{"formula": "CrFe5Ni6", "sg": "C2/m", "xc": "BEEF-vdW", "remark": "doubtful: it includes the strain energy of another functional's geometry", "formation energy [eV per atom]": 0.00}